DFT results

compound; symmetry; case; method; volume [Å³ per atom]
monoclinic Al₆AsP₅; Cm; uniaxial strain ε = +2% along [001]; PET-MAD-S 1.6 (machine-learned potential); 21.1
tetragonal Al₃NiRu₂; P4/mmm; uniaxial strain ε = +1.6% along [001]; MACE-MPA-0 (machine-learned potential); 13.2
In3Sb2As; I-4m2; -; MACE-MPA-0 (machine-learned potential); 33.9
hexagonal Pt₄Co₆ZrSi₂; P-6m2; -; DFT-PBEsol; 13.0